binary-encounter-Bethe (BEB) theory on Hartree-Fock orbitals with an ωB97M-V threshold predicts that gaseous Ru(chd)(CO)3 (name: tricarbonyl(1,3-cyclohexadiene)ruthenium) (remark: not checked against measurements; Hartree-Fock's electronic state may differ from DFT's) has a σ_max (total electron-impact ionization) of 25.7 Å² and an electron energy at the ionization cross section maximum of 84 eV.

binary-encounter-Bethe (BEB) theory on Hartree-Fock orbitals with an ωB97M-V threshold gives gaseous Hf(NMe2)2(OiPr) (name: bis(dimethylamido)(isopropoxo)hafnium) (remark: not checked against measurements; Hartree-Fock's electronic state may differ from DFT's) a σ_max (total electron-impact ionization) of 29.5 Å² and an electron energy at the ionization cross section maximum of 76 eV.

binary-encounter-Bethe (BEB) theory on Hartree-Fock orbitals with an ωB97M-V threshold predicts that gaseous B2(OH)4 (name: tetrahydroxydiboron) (remark: not checked against measurements) has a σ_max (total electron-impact ionization) of 9.78 Å² and an electron energy at the ionization cross section maximum of 95 eV.

binary-encounter-Bethe (BEB) theory on Hartree-Fock orbitals with an ωB97M-V threshold gives gaseous Mn(O2CH) (name: (formato)manganese) (remark: not checked against measurements; Hartree-Fock's electronic state may differ from DFT's) a σ_max (total electron-impact ionization) of 7.67 Å² and an electron energy at the ionization cross section maximum of 90 eV.

binary-encounter-Bethe (BEB) theory on Hartree-Fock orbitals with an ωB97M-V threshold predicts that gaseous C4F10 (name: decafluorobutane) (remark: its ionization threshold is unsure) has a σ_max (total electron-impact ionization) of 14.0 Å².

binary-encounter-Bethe (BEB) theory on Hartree-Fock orbitals with an ωB97M-V threshold predicts that gaseous Mg(tBu)Cl (name: (tert-butyl)chloromagnesium) (remark: not checked against measurements) has a σ_max (total electron-impact ionization) of 16.8 Å² and an electron energy at the ionization cross section maximum of 68 eV.

binary-encounter-Bethe (BEB) theory on Hartree-Fock orbitals with an ωB97M-V threshold predicts that gaseous BBrI2 (name: bromodiiodoborane) (remark: not checked against measurements) has a σ_max (total electron-impact ionization) of 15.6 Å² and an electron energy at the ionization cross section maximum of 58 eV.

binary-encounter-Bethe (BEB) theory on Hartree-Fock orbitals with an ωB97M-V threshold predicts that gaseous SiH(NHMe) (name: hydrido(methylamido)silicon) (remark: not checked against measurements) has a σ_max (total electron-impact ionization) of 9.10 Å² and an electron energy at the ionization cross section maximum of 66 eV.